Computed values

With MACE-MPA-0 (machine-learned potential), we obtain for As2 In5 N1 P2 [R3m] a ΔEf of -0.07 eV per atom.
Calculations on Bi1 Sb1 Te3 [P2_1/m] (+0.5% (001) biaxial strain) with PBE+D3(BJ) yield a longest Te–X distance (X = first-shell neighbor) of 3.230 Å.